Crystal; Space group; System; Theory; Remark; Result
Hf3ZrFe4; P4/mmm; -; MS-PBEl; doubtful: it includes the strain energy of another functional's geometry; heat of formation -0.34 eV atom⁻¹
Mn6CN2; P-31m; -; PBEsol; -; lowest ω_opt(Γ) (< 0 if imaginary) 182.8 cm-1
B5AlP5As; P3m1; -1.5% axial strain in the [11-20] direction; GFN1-xTB (tight binding); -; calculated direct band gap 0.693 eV
ZnH12TeO9; R3; -; evGW0@r2SCAN; -; calculated direct band gap 7.101 eV
CaInAlSe4; I-4; biaxial ε_∥ = +2%, (100) plane; HSE06; -; calculated bandgap 3.14 eV
HfTa4MoSi4; P4/m; -; BEEF-vdW; -; atomic volume 15.9 Å^3/atom
Ge3PbC4; Pm; -; v2-sregTM; -; N(E) within ~0.2 eV of E_F 0.266 states/eV per atom
CsGeO6I; P312; -; PBEsol; -; atomic volume 16.8 Å^3/atom
Nb2S5; C2/m; -; MACE-MPA-0 (machine-learned potential); without LO-TO splitting; highest Γ-point phonon frequency 443 cm-1
Y3Zn2Ga; P-3m1; +2.4% biaxial strain in the (0001) plane; HSEsol; -; "N(E) within ~0.2 eV of E_F 0.621 states/eV per atom; elastic strain energy 13.05 meV/atom; average in-plane normal stress (+ tensile, − compressive) 3.667 GPa"
Mo2SSe3; P3m1; -; HSE06+D3(BJ); -; calculated bandgap 1.22 eV
TiNi6Ga; P4/mmm; -; PBEsol; -; atomic volume 11.1 Å^3/atom
Na2Zn2GeSn; P-6m2; -; BEEF-vdW; -; atomic volume 22.6 Å^3/atom
Sn2Zn2TeSSe2; P3m1; under 6 GPa; r2SCAN+rVV10; -; relative volume change -13.23 %
Ga7P5Sb2; R3m; biaxial ε_∥ = +1.5%, (10-10) plane; SevenNet-l3i5 (machine-learned potential); -; atomic volume 23.6 Å^3/atom
Pd2BiTe; P-6m2; +1.2% axial strain in the [1-100] direction; HSE06; -; calculated bandgap 0.00 eV
HgBi2O4; C2/m; -; HSE06; -; "mass density 8.275 g/cc; mean nearest-neighbour (NN) spacing 2.094 Å; a-axis lattice constant 12.39 Å; unit-cell edge length b 3.600 Å; c lattice constant 6.511 Å; interaxial angle β in the conventional cell 109.5 degrees"
CoNi3Cu4; P-4m2; -; PBEsol; -; "a-axis lattice constant 3.530 Å; c lattice constant 6.954 Å; mass density 9.373 g/cc; mean nearest-neighbour (NN) spacing 2.466 Å"
TaTi2Se6; C2/m; biaxial ε_∥ = -2.4%, (001) plane; r2SCAN+D3(BJ); -; "a-axis lattice constant 15.79 Å; unit-cell edge length b 3.434 Å; c lattice constant 7.671 Å; mass density 6.292 g/cc; mean nearest-neighbour (NN) spacing 2.546 Å; shortest Ti–neighbor distance in the first coordination shell 2.528 Å"
Ir2AlIn; P-3m1; -; MACE-MPA-0 (machine-learned potential); -; "VRH shear modulus G 51.07 GPa; VRH Young's modulus 141.2 GPa; second-order elastic constant C11 319.1 GPa; second-order elastic constant C12 170.6 GPa; second-order elastic constant C13 139.7 GPa; second-order elastic constant C33 270.6 GPa"
Y3Sc2AlN6; Pmm2; -; MACE-MPA-0 (machine-learned potential); -; heat of formation -1.57 eV atom⁻¹
HgVF6; R-3; -; MACE-MPA-0 (machine-learned potential); -; "second-order elastic constant C11 16.23 GPa; second-order elastic constant C12 11.27 GPa; second-order elastic constant C13 11.65 GPa; second-order elastic constant C33 26.38 GPa; second-order elastic constant C44 0.26 GPa"
C2H6N10O2; P-1; -1% biaxial strain in the (001) plane; rVV10; -; calculated bandgap 3.11 eV
Zr5WZn2; I4/mmm; biaxial ε_∥ = -1%, (110) plane; PBEsol; -; "N(E) within ~0.2 eV of E_F 1.062 states/eV per atom; elastic strain energy 1.001 meV/atom; average in-plane normal stress (+ tensile, − compressive) -0.834 GPa"
Sc3Ni2Si4; C2/m; -; SevenNet-l3i5 (machine-learned potential); -; heat of formation -0.85 eV atom⁻¹
NbIr3Ga2; P4/mmm; under 5 GPa; r²SCAN; -; atomic volume 14.2 Å^3/atom
Li2SnF6; P321; -; LDA; -; calculated direct band gap 5.196 eV
Hf2TiSe3Te3; P3m1; -; r2SCAN+rVV10; doubtful: the average over energy may be far from the value at the Fermi level itself, and can even change the other way; N(E) within ~0.2 eV of E_F 0.218 states/eV per atom
BaSr3O8; Pmm2; shear strain of +2.25% between the [001] and [100] directions; GW (G₀W₀@PBEsol); -; "calculated direct band gap 5.276 eV; median optical transition energy 12.25 eV"
B20 CoSi; P2_13; biaxial ε_∥ = +1.5%, (110) plane; GFN1-xTB (tight binding); -; "elastic strain energy 4.524 meV/atom; average in-plane normal stress (+ tensile, − compressive) 4.042 GPa"
PtRu5Al6; Cmmm; -; PBEsol+DMFT; -; calculated bandgap 0.00 eV
Ag8Al2P; C2/m; -; PET-OMat-S (machine-learned potential); -; "VRH shear modulus G 22.84 GPa; VRH Young's modulus 62.62 GPa; Poisson's ratio ν_H in the Hill approximation 0.370; aggregate compressional wave velocity V_P 3.749 km s⁻¹; transverse elastic wave velocity in the polycrystal 1.700 km s⁻¹; Debye temperature from elastic constants 217.3 K"